First-principles data

When ZrSn5N8 (space group R-3m) is calculated with DFT-r2SCAN, the effective mass of electrons is 0.14 mₑ.